Computed values

rhombohedral Mo-Ru-Co compound MoRu4Co (R3, No. 146), (0001) biaxial strain, ε = +1.6%; r2SCAN+rVV10; volume per atom: 13.5 A^3/atom
tetragonal ordered Ti2Sn0.5Ge0.5AsTe2 (I-42m, No. 121); r2SCAN+D3(BJ); volume per atom: 20.1 A^3/atom